Calculated properties

Crystal	Space group	Functional	Result
SrCdS2O8	Amm2	PBEsol+D3(BJ)	volume per atom 13.0 Å^3/atom
orthorhombic sodium zinc fluoride	Pnma, no. 62	PBE	calculated band gap 3.87 eV